Computed values

When Si: silicon with 3 H added, structure 08529d is calculated with PBEsol, the energy change from the start is -0.15 eV.